At the rev-vdW-DF2 level, the reaction CH3NC* + O* → CH2NC* + OH* on Ru(0001) shows a dTS(C-H), breaking bond of 1.49 angstrom, a TS H···O distance (bond formation) of 1.15 angstrom, a magnitude of the TS imaginary frequency with the slab atoms held fixed of 1223 cm⁻¹, a net Bader charge of the adsorbate at the transition state of -1.16 e and a ZPE correction to the forward barrier of -0.13 eV.